Within r²SCAN+SOC, a (110)-oriented orthorhombic Ge3 Sn1 surface [Pmm2] (3.5 Å thick hydrogen-passivated film) is found to have an electron affinity of 3.06 eV. a (010)-oriented monoclinic Ag1 Cr1 Sr1 Te3 surface [P2_1/m] (thickness t = 8.4 Å) was studied in HSEsol, where its electron affinity equals 4.51 eV. Within HSE06+D3, a sheet of Bi2Sb4STe8 [Cm] (2 layers) (remark: doubtful) is found to have an electron affinity of 4.38 eV. Within mTASK, a (100)-oriented orthorhombic Al2 In1 P2 Sb1 surface [Imm2] (thickness t = 12.3 Å) is found to have an electron affinity of 3.57 eV. The (100) surface of SrMg2O3 [Immm] (6.7 Å film) was studied in DFT-PBEsol, where its electron affinity equals 2.17 eV. Within HISS+SOC, a neutral platinum antisite on the hafnium site (next to 1 S and 5 Se) in a sheet of Hf2 Pt3 S7 Se3 (30-atom supercell) (remark: doubtful) is found to have an electron affinity of 4.48 eV. Within HISS, a (010)-oriented monoclinic Li2 O4 Pb1 Rb2 surface [C2/m] (thickness t = 3.4 Å) is found to have an electron affinity of 1.58 eV. Within DFT-PBEsol, a (11-20)-oriented rhombohedral O3 Pb1 Sn1 surface [R-3] (thickness t = 5.5 Å) is found to have an electron affinity of 3.71 eV. The (11-20) surface of InMnVF6 [P312] (8.2 Å film) was studied in r²SCAN+rVV10, where its electron affinity equals 4.21 eV. A two-dimensional (2D) nanosheet of monoclinic S5 Sn1 Te1 W2 [Cm] (1-layer-thick film) was studied in MS-PBEl (remark: doubtful), where its electron affinity equals 5.27 eV. a (11-20)-oriented rhombohedral Cd3 Mg2 Se1 Te4 surface [R3m] (thickness t = 9.0 Å) was studied in DFT-r2SCAN, where its electron affinity equals 3.71 eV. Within r²SCAN+rVV10, a (001)-oriented monoclinic Mo1 O4 Sr1 surface [P2_1/c] (thickness t = 7.0 Å) is found to have an electron affinity of 3.28 eV. Within DFT-PBEsol, a (010)-oriented monoclinic F8 Ga2 Ti1 surface [C2/m] (thickness t = 3.4 Å) is found to have an electron affinity of 5.82 eV. Within DFT (LDA), a sheet of Mg2BrI3 [Pm] (3 layers) is found to have an electron affinity of 3.13 eV. Within DFT-HSE06, the (010) surface of RbBeCl3 [Cmc21] (6.9 Å film) is found to have an electron affinity of 1.14 eV. a (010)-oriented orthorhombic O2 Pd1 Rb2 surface [Immm] (thickness t = 9.2 Å) was studied in DFT-HSE06, where its electron affinity equals 2.35 eV.